{"compound": "In2O3 in the Ia-3 structure with 3.12% substitution of In by B (9.5×10²⁰ cm⁻³)", "system": "periodic array of neutral dopants, site beside 6 O, at the undoped r2SCAN lattice, site symmetry 1, no spin-orbit coupling", "method": "LAK on r²SCAN geometries", "remark": "not checked against measurements; another form is close in energy, and other methods may prefer it", "number of free carriers per dopant in the host's bands": 0.00}
{"compound": "2H-WSe2 (P63/mmc) with Te on 1% of the Se sites (3.2×10²⁰ cm⁻³)", "system": "bulk layered crystal, periodic array of neutral dopants, at the undoped r2SCAN+rVV10 lattice, no spin-orbit coupling", "method": "r²SCAN on r²SCAN+rVV10 geometries", "remark": "not checked against measurements", "number of free carriers per dopant in the host's bands": 0.00}